First-principles data

Q: What does ωB97M-V//ωB97X-D3(BJ) give for gaseous LuMe (name: methyllutetium)?
A: The Lu 6s character of the vertically ionized orbital is 73 %, the Lu 5d character of the vertically ionized orbital is 8 %, the C 2p character of the vertically ionized orbital is 7 %, the proportion of the orbital vacated on vertical ionisation lying outside the occupied shells of the free atoms is 9 % and the root-mean-square (RMS) radius of the orbital from which the electron is removed in vertical ionization is 2.1 Å.

Task: estimate the RPBE on rescaled r²SCAN geometries result for the N interstitial in Al (Fm$\bar{3}$m, cubic) (most favorable position, N 4-fold coordinated by Al, with respect to N in gaseous N$_{2}$) (remark: the same calculation in r2SCAN missed its lab check on heats of solution).
Answer: E$_{sol}$ (no ZPE) -0.35 eV and energy of dissolution (r2SCAN ZPVE included) -0.32 eV

Q: What does ωB97X-D3(BJ) give for gaseous MoCp2Cl2⁻ (doublet, in loosely held pieces, anion of: dichlorobis(cyclopentadienyl)molybdenum)?
A: The zero point energy (ZPE) is 4.702 eV.

Task: estimate the r2SCAN meta-GGA result for an O atom (bonded to 1 In, 1 Ga and 2 Zn; 2.85 Å from the defect) at interstitial H (charge -1; as H on metal; nearest metals Zn at 1.8 Å, In at 1.9 Å, In at 2.8 Å, Zn at 3.1 Å and Ga at 3.3 Å) in non-crystalline In–Ga–Zn oxide with [In]:[Ga]:[Zn] = 3:1:2 (remark: such values missed their lab check; a learned potential made the glass; usually not the lowest form at this charge).
Answer: ¹⁷O quadrupolar coupling constant C_Q 2.73 MHz and quadrupolar asymmetry 0.85

Task: estimate the DFT (PBEsol) result for the C interstitial in cubic BN (charge state +1, 1 unpaired electron) (remark: from a small supercell, whose images affect the defect strongly).
Answer: on-site force constant of C along the softest direction 17.7 eV/Å², C self-force constant in the principal direction of intermediate stiffness 39.9 eV/Å² and C self-force constant along the stiffest principal axis 85.1 eV/Å²

Q: What does r²SCAN+rVV10 give for the etch step (*N)3SiF + COF2(g) → (*N)2SiF2 + *N(COF) (COF2 breaking the Si-N back bond) on a-Si$_{3}$N$_{4}$ with coverages of 4.3 nm⁻² for F and 4.3 nm⁻² for NH (reacting Si: initial d(Si-F) = 1.58 Å, d(Si-N) = 1.73, 1.77, 1.80 Å, 1.77 Å bond broken, 1.16 nm² supercell) (remark: one patch of a glass that a learned potential made; one site of one small amorphous model; the surface is metastable, as it has a lower form)?
A: The barrier ZPE correction (referenced to the adsorbed initial state) is -0.03 eV, the change in zero-point energy from the separated reactants to the transition state is 0.02 eV and the ZPE correction to E$_{ads}$ (before reaction) is 0.05 eV.

Q: What does harmonic transition-state theory on r²SCAN+rVV10//rev-vdW-DF2 give for CH$_{2}$C(O)CHC(CH$_{2}$)O_ad → CH$_{2}$CCHC(CH$_{2}$)O_ad + O_ad on the (010) facet of ScSi terminated by both Sc and Si (axis lengths c < a < b) (remark: the same calculation in rev-vdW-DF2 missed its lab check on barriers; the program warned about an electronic state)?
A: The base-10 logarithm of the per-site reverse rate constant in s⁻¹ at 300 °C and unit coverages is -2.5.

Q: What does harmonic transition-state theory on rev-vdW-DF2 give for *AlH(CH$_{3}$)$_{2}$Cl + *Ti(CH$_{3}$)Cl$_{2}$ → *Al(CH$_{3}$)$_{2}$Cl + *TiH(CH$_{3}$)Cl$_{2}$ on Al-terminated Al$_{3}$Ti(110) (remark: this method missed its lab check on barriers; the program warned about an electronic state; only an estimate, as no saddle converged)?
A: The log10 of the forward rate coefficient in s⁻¹ per surface site at 200 °C, for unit coverages of the reactants is 1.9, the log10 of the forward rate coefficient in s⁻¹ per surface site at 300 °C, for unit coverages of the reactants is 3.7 and the log10 of the forward rate coefficient in s⁻¹ per surface site at 400 °C, for unit coverages of the reactants is 5.0.